DFT results

Q: What does r²SCAN+U give for SnCoF6 (R-3, #148)?
A: The rms displacement along one axis at 298 K (Co) is 0.092 Å, the rms displacement along one axis at 298 K (Sn) is 0.086 Å and the rms displacement along one axis at 298 K (F) is 0.121 Å.

Q: What does r2SCAN give for Al2SrGe2 (P-3m1, #164)?
A: The rms displacement along one axis at 298 K (Sr) is 0.093 Å, the rms displacement along one axis at 298 K (Al) is 0.090 Å and the rms displacement along one axis at 298 K (Ge) is 0.084 Å.

Task: estimate the r2SCAN result for lanthanum molybdenum sulfide (LaMo6S8) (R-3, #148).
Answer: rms displacement along one axis at 298 K (La) 0.112 Å, rms displacement along one axis at 298 K (Mo) 0.065 Å and rms displacement along one axis at 298 K (S) 0.081 Å

Q: What does r2SCAN give for Rh2Ca3Ge3O12 garnet?
A: The rms displacement along one axis at 298 K (Ca) is 0.078 Å, the rms displacement along one axis at 298 K (Rh) is 0.054 Å, the rms displacement along one axis at 298 K (Ge) is 0.060 Å and the rms displacement along one axis at 298 K (O) is 0.076 Å.

Q: What does r2SCAN give for gallium phosphite (Ga2(HPO3)3) (P63/m, #176)?
A: The rms displacement along one axis at 298 K (Ga) is 0.094 Å, the rms displacement along one axis at 298 K (H) is 0.163 Å, the rms displacement along one axis at 298 K (P) is 0.086 Å and the rms displacement along one axis at 298 K (O) is 0.111 Å.

Q: What does r2SCAN give for CaZn2O10P2 (C2/c, #15)?
A: The rms displacement along one axis at 298 K (Ca) is 0.105 Å, the rms displacement along one axis at 298 K (Zn) is 0.106 Å, the rms displacement along one axis at 298 K (P) is 0.092 Å and the rms displacement along one axis at 298 K (O) is 0.157 Å.

Task: estimate the r2SCAN result for PtMnSrO6 (P312, #149).
Answer: rms displacement along one axis at 298 K (Sr) 0.092 Å, rms displacement along one axis at 298 K (Mn) 0.074 Å, rms displacement along one axis at 298 K (Pt) 0.068 Å and rms displacement along one axis at 298 K (O) 0.094 Å

Q: What does r2SCAN give for AlTeO3F (P21/c, #14)?
A: The rms displacement along one axis at 298 K (Al) is 0.068 Å, the rms displacement along one axis at 298 K (Te) is 0.065 Å, the rms displacement along one axis at 298 K (O) is 0.085 Å and the rms displacement along one axis at 298 K (F) is 0.081 Å.

Task: estimate the r²SCAN+rVV10 result for ScAgBaTe3 (P21/m, #11).
Answer: rms displacement along one axis at 298 K (Ag) 0.140 Å, rms displacement along one axis at 298 K (Ba) 0.115 Å, rms displacement along one axis at 298 K (Sc) 0.108 Å and rms displacement along one axis at 298 K (Te) 0.107 Å

Task: estimate the r2SCAN result for AgAsSeO6 (P312, #149).
Answer: rms displacement along one axis at 298 K (Ag) 0.123 Å, rms displacement along one axis at 298 K (As) 0.076 Å, rms displacement along one axis at 298 K (Se) 0.074 Å and rms displacement along one axis at 298 K (O) 0.088 Å

Q: What does r²SCAN+rVV10 give for PtTe (R-3m)?
A: The rms displacement along one axis at 298 K (Pt) is 0.096 Å and the rms displacement along one axis at 298 K (Te) is 0.100 Å.

Q: What does r²SCAN+rVV10 give for Mg2BaSe3 (Immm, #71)?
A: The rms displacement along one axis at 298 K (Ba) is 0.117 Å, the rms displacement along one axis at 298 K (Mg) is 0.107 Å and the rms displacement along one axis at 298 K (Se) is 0.103 Å.

Task: estimate the r2SCAN result for In3TlS5 (C2/m, #12).
Answer: rms displacement along one axis at 298 K (Tl) 0.203 Å, rms displacement along one axis at 298 K (In) 0.135 Å and rms displacement along one axis at 298 K (S) 0.124 Å

Q: What does r2SCAN give for Na2CuN4O12 (P21/c, #14)?
A: The rms displacement along one axis at 298 K (Na) is 0.165 Å, the rms displacement along one axis at 298 K (Cu) is 0.131 Å, the rms displacement along one axis at 298 K (N) is 0.140 Å and the rms displacement along one axis at 298 K (O) is 0.172 Å.

Q: What does r2SCAN give for AuAgBa4O6 (Cmcm, #63)?
A: The rms displacement along one axis at 298 K (Ag) is 0.089 Å, the rms displacement along one axis at 298 K (Ba) is 0.091 Å, the rms displacement along one axis at 298 K (Au) is 0.075 Å and the rms displacement along one axis at 298 K (O) is 0.105 Å.

Q: What does r2SCAN give for aluminum arsenate (AlAsO4) (Cmmm, #65)?
A: The rms displacement along one axis at 298 K (Al) is 0.056 Å, the rms displacement along one axis at 298 K (As) is 0.046 Å and the rms displacement along one axis at 298 K (O) is 0.060 Å.

Task: estimate the r2SCAN result for hafnium titanate (HfTiO4) (P2/c, #13).
Answer: rms displacement along one axis at 298 K (Hf) 0.058 Å, rms displacement along one axis at 298 K (Ti) 0.059 Å and rms displacement along one axis at 298 K (O) 0.072 Å

Q: What does r2SCAN give for NASICON-type BaTi4P6O24?
A: The rms displacement along one axis at 298 K (Ba) is 0.136 Å, the rms displacement along one axis at 298 K (Ti) is 0.067 Å, the rms displacement along one axis at 298 K (P) is 0.067 Å and the rms displacement along one axis at 298 K (O) is 0.099 Å.

Task: estimate the r²SCAN+rVV10 result for CeCs2Br4Cl2 (C2/m, #12).
Answer: rms displacement along one axis at 298 K (Cs) 0.180 Å, rms displacement along one axis at 298 K (Ce) 0.134 Å, rms displacement along one axis at 298 K (Br) 0.178 Å and rms displacement along one axis at 298 K (Cl) 0.195 Å

Q: What does r²SCAN+rVV10 give for Yb2KCsP2 (P4mm, #99)?
A: The rms displacement along one axis at 298 K (Cs) is 0.169 Å, the rms displacement along one axis at 298 K (K) is 0.219 Å, the rms displacement along one axis at 298 K (Yb) is 0.120 Å and the rms displacement along one axis at 298 K (P) is 0.124 Å.

Task: estimate the r2SCAN result for AlSr2BaO4F (I4/mcm, #140).
Answer: rms displacement along one axis at 298 K (Ba) 0.082 Å, rms displacement along one axis at 298 K (Sr) 0.074 Å, rms displacement along one axis at 298 K (Al) 0.066 Å, rms displacement along one axis at 298 K (O) 0.092 Å and rms displacement along one axis at 298 K (F) 0.093 Å

Q: What does r2SCAN give for Ho2CuB4O10 (P21/c)?
A: The rms displacement along one axis at 298 K (Ho) is 0.058 Å, the rms displacement along one axis at 298 K (Cu) is 0.067 Å, the rms displacement along one axis at 298 K (B) is 0.060 Å and the rms displacement along one axis at 298 K (O) is 0.065 Å.

Q: What does r2SCAN give for CaSO3 (P21/c)?
A: The rms displacement along one axis at 298 K (Ca) is 0.090 Å, the rms displacement along one axis at 298 K (S) is 0.079 Å and the rms displacement along one axis at 298 K (O) is 0.102 Å.

Task: estimate the r2SCAN result for Cd2OSe (I-42d, #122).
Answer: rms displacement along one axis at 298 K (Cd) 0.127 Å, rms displacement along one axis at 298 K (O) 0.106 Å and rms displacement along one axis at 298 K (Se) 0.120 Å

Q: What does r2SCAN give for TiScN2 (R-3m, #166)?
A: The rms displacement along one axis at 298 K (Sc) is 0.053 Å, the rms displacement along one axis at 298 K (Ti) is 0.058 Å and the rms displacement along one axis at 298 K (N) is 0.058 Å.

Task: estimate the r²SCAN+U result for orthorhombic lanthanum chromite.
Answer: rms displacement along one axis at 298 K (La) 0.068 Å, rms displacement along one axis at 298 K (Cr) 0.053 Å and rms displacement along one axis at 298 K (O) 0.079 Å

Q: What does r²SCAN+rVV10 give for LaK2Cl5 (Pnma, #62)?
A: The rms displacement along one axis at 298 K (K) is 0.153 Å, the rms displacement along one axis at 298 K (La) is 0.115 Å and the rms displacement along one axis at 298 K (Cl) is 0.142 Å.

Task: estimate the r2SCAN result for PdBi2Li8O10 (C2/m, #12).
Answer: rms displacement along one axis at 298 K (Li) 0.124 Å, rms displacement along one axis at 298 K (Bi) 0.062 Å, rms displacement along one axis at 298 K (Pd) 0.074 Å and rms displacement along one axis at 298 K (O) 0.093 Å

Q: What does r2SCAN give for PdZnCuO4 (Imma, #74)?
A: The rms displacement along one axis at 298 K (Cu) is 0.075 Å, the rms displacement along one axis at 298 K (Zn) is 0.078 Å, the rms displacement along one axis at 298 K (Pd) is 0.057 Å and the rms displacement along one axis at 298 K (O) is 0.076 Å.

Q: What does r2SCAN give for GaBa3N3 (P63/m, #176)?
A: The rms displacement along one axis at 298 K (Ba) is 0.106 Å, the rms displacement along one axis at 298 K (Ga) is 0.097 Å and the rms displacement along one axis at 298 K (N) is 0.116 Å.

Q: What does r2SCAN give for CuKO (I4/mmm, #139)?
A: The rms displacement along one axis at 298 K (K) is 0.131 Å, the rms displacement along one axis at 298 K (Cu) is 0.118 Å and the rms displacement along one axis at 298 K (O) is 0.123 Å.

Q: What does r2SCAN give for RuY3O6 (R-3, #148)?
A: The rms displacement along one axis at 298 K (Y) is 0.063 Å, the rms displacement along one axis at 298 K (Ru) is 0.052 Å and the rms displacement along one axis at 298 K (O) is 0.076 Å.